Simulation summary

Within r2SCAN+D3(BJ), Sn2CS2 in I4/mmm, tetragonal is found to have a formation enthalpy of 0.48 eV per atom.